compound, space group, theory, result
Cd1 P4 Si2 Zn1, I-4, SevenNet-l3i5 (machine-learned potential), B0 76 GPa
Ga1 Nb1 Ru3 Ti1, Amm2, DFT-PBEsol, B0 243 GPa
Pt8 W1, I4/mmm, EAM (force field), Voigt–Reuss–Hill shear modulus 49.84 GPa; E_VRH 140.1 GPa; elastic stiffness constant C11 331.2 GPa; elastic stiffness constant C12 189.5 GPa; elastic stiffness constant C13 223.2 GPa; elastic stiffness constant C33 286.4 GPa
B2 Cd1 Ge1 O6, R-3, HLE16, electron effective mass m* 0.60 m0